First-principles data

Ta(110) (clean surface), surface Ta atom (bonded to 10 Ta, and to Cl of the adsorbate; 0.1 Å above the adsorbate-free surface's top heavy atom; one of 9 alike) beside the adsorbed product of the step TaCl5 → TaCl4* + Cl*, surface coverage 0.81 nm⁻² by r²SCAN on r²SCAN+rVV10 geometries (remark: the product may have lower forms) → net Bader charge of the tantalum atom in the ground state 0.11 e, atoms-in-molecules (AIM) charge on Ta with the core vacancy present and its charge counted -0.57 e, highest minus lowest initial-state Ta 4f7/2 core-level shift (CLS) among like atoms 0.33 eV
a-Ta2O5 functionalized with OH at 4.7 groups/nm², surface Ta atom (bonded to 5 O, and to O of the adsorbate; 1.9 Å below the adsorbate-free surface's top heavy atom) beside reacted acetic acid (split into C2H3O2 (on Ta) and H (on O)), surface coverage 0.79 nm⁻² by r²SCAN on r²SCAN+rVV10 geometries (remark: one small patch, and a learned potential made the glass; the surface is metastable, as it has a lower form; other products may be lower) → net Bader charge of the tantalum atom in the ground state 2.97 e, atoms-in-molecules (AIM) charge on Ta with the core vacancy present and its charge counted 2.85 e